DFT results

crystal & space group & system & functional & defect's formation energy in mid-gap, under the growth that favours it [eV] & interstitial's formation energy in mid-gap, from its element [eV] \\
\hline
α-SrSiO₃ & C2/c & Ni interstitial defect & the study of a defect (r²SCAN, against HSE06's band edges) & 2.26 & 2.26 \\